Calculated properties

With ωB97M-V//ωB97X-D3(BJ), we obtain for gaseous Ir(SiH3)(CO)4 (name: tetracarbonyl(silyl)iridium) a weight of C-centered 2p orbitals in the relaxed anion's excess-electron orbital of 43 %, a weight of O-centered 2p orbitals in the relaxed anion's excess-electron orbital of 24 %, a weight of Si-centered 3p orbitals in the relaxed anion's excess-electron orbital of 10 %, a weight of Ir-centered 5d orbitals in the relaxed anion's excess-electron orbital of 9 %, a weight of C-centered 2s orbitals in the relaxed anion's excess-electron orbital of 6 % and a contribution from outside the free atoms' occupied shells to the extra electron's orbital in the optimised anion of 5 %. Calculations on interstitial C next to a substitutional Au atom in diamond cubic Si (charge -2, spin 1/2, about Cs symmetry, nucleus: Au with 5 Si at 2.42 to 2.52 Å, part of the defect, 3.48 Å from the atom with the most spin) with HSE06 (remark: transition-metal guests' couplings missed their lab check) yield an A(¹⁹⁷Au) principal value (smallest in magnitude) of -1.70 MHz, an A(¹⁹⁷Au) principal value (second largest in magnitude) of -3.31 MHz, an A(¹⁹⁷Au) principal value (largest in magnitude) of -4.76 MHz and a core-polarization part of the isotropic ¹⁹⁷Au hyperfine coupling of -0.74 MHz. With transition-state theory on HSE06-D3(BJ)//r2SCAN+rVV10, we obtain for the reaction RuO3(OH)* + H2 → RuHO2(OH)2* on AlN(0001), with NH2 on three in four of the top Al atoms and NH3 on the rest, carrying the product of N-H* + RuO4 → N-RuO3(OH)* (1.00 nm² supercell, gas pressure 10 Pa) (remark: not checked against measurements; other bonds change too; the polar slab has an unscreened field; the product can fall back, so it assumes a further step that takes 1 s; the reference surface relaxed to a lower form; the surface rearranged as it relaxed; with estimated vibrations) a log10(r_net / s⁻¹) per site at 150 °C, competing reactions neglected of -21.2, a log10(r_net / s⁻¹) per site at 250 °C, competing reactions neglected of -16.7, a log10(r_net / s⁻¹) per site at 350 °C, competing reactions neglected of -14.7 and a log10(r_net / s⁻¹) per site at 450 °C, competing reactions neglected of -14.1. With dielectric-dependent range-separated hybrid r2SCAN, we obtain for Sn on In's site beside a vacancy of Se in free-standing monolayer InSe a largest stable q (signed) of 1 e and a stable charge state, min. of -1 e. Calculations on dissociative electron attachment to gas-phase SiFClBrI yielding SiFClBr⁻ + I with CCSD(T)//ωB97X-D3(BJ) (remark: not checked against measurements) yield a thermodynamic threshold energy at 0 K of 0.23 eV. Calculations on the gas-phase silylation Co(tmeda)Cl2 + Si2H6 → Co(tmeda)(SiH3)Cl + SiH3Cl (tmeda: tetramethylethylenediamine) with ωB97M-V//ωB97X-D3(BJ) yield a κ_Eck at 100 °C for the highest-lying TS of 1, a κ_Eck at 200 °C for the highest-lying TS of 1, a κ_Eck at 300 °C for the highest-lying TS of 1 and a κ_Eck at 400 °C for the highest-lying TS of 1. Calculations on an N atom (in H4NSi; bonded to 2 H and Si; accepting an H bond from N) of the adsorbed product of the step N-SiH2I* + NH3 → N-SiH2(NH2)* + HI (earlier: SiH2I2 binds at N-H and loses I as HI) on β-Si₃N₄(0001) surface with 6.0 NH₂ and 6.0 NH groups per nm² (surface concentration Γ = 0.67 nm⁻²) with PBEsol ΔSCF on r2SCAN+rVV10 geometries (remark: its lab check passed, but had no case like this; the product may have lower forms) yield a BE(N 1s) relative to E_vac of the surface prior to adsorption (single-line experimental calibration) of 403.24 eV and a N 1s chemical shift referenced to the substrate's own N 1s line of 2.69 eV. Calculations on Ti at the Σ7 (321)[-111] symmetric tilt grain boundary in bcc Mo (substituting for Mo, 1.08 solute atoms per nm²) with PBEsol + Landauer transport (remark: the same calculation in r2SCAN missed its lab check on pure metals' clean boundaries; the solute hardly binds there; the solute's site lies off the boundary plane; may not be converged) yield an excess specific resistance relative to the clean boundary of 0.045 fΩ m², an ASR (area-specific resistance) of 0.783 fΩ m², an average probability of electron reflection of 49.1 % and a G/A (Landauer) of 0.6272 ×10¹⁵ S/m². With PBEsol, we obtain for the band of the O-H stretch of OH bonded to three In (one mode per cell) at the reacting site before the step O-H* + MoO2Cl2 → O-MoO2Cl* + HCl on hydroxylated bixbyite In2O3(111), with 3.4 bridging OH per nm² (1.8 nm² cell) (remark: not checked against measurements; rough, from few k-points) an IR band intensity per simulation cell (sum over both field directions parallel to the surface) of 1.0 km/mol. With r2SCAN + T-matrix, we obtain for a P dopant on a N site in wurtzite InN in P6₃mc, no. 186 (neutral charge state) (remark: not checked against measurements) a resonance frequency for phonon scattering of 2.2 THz. With PBEsol, we obtain for antipolar orthorhombic (Pbca) Hf₀.₅Zr₀.₅O₂ doped with 6.25 cat.% Gd, charge-compensated by oxygen vacancies on 1.56% of the O sites (epitaxial constraint: polar phase (001), biaxial strain -1%, orientation of lowest energy for this phase, 1 SQS, Hf₁₅Zr₁₅Gd₂O₆₃) (remark: not checked against measurements) an energy relative to the polar orthorhombic Pca2_1 film of -14.1 meV per formula unit. Calculations on the third transition state in the aqueous cleavage of the Si-N bond of Si(OH)3-NH2 (a cluster model of silicon nitride) by acid hydrolysis with H3O⁺ (3 further explicit waters, etchant at 1 mol/L, associative path; at this point: Si-N breaks) with B3LYP-D4/C-PCM yield a length of the Si–N bond to the leaving group of 2.513 Å and an imaginary frequency magnitude of 121 cm-1.